O vacancy with added H near the amorphous Al₂O₃/amorphous SiO₂ interface, 2.1 Å from interface 1 on the amorphous Al₂O₃ side | r²SCAN (remark: one site in one model; shallow levels aren't counted; the passivant doesn't stay bonded at the defect; the defect moves or rebonds away from this site; includes a wider rearrangement of the stack; its depth differs with its charge) | most stable defect charge state with the Fermi energy at the amorphous Al₂O₃ valence-band edge 3 e | most stable charge state when E_F lies at the CBM of a-Al₂O₃ -1 e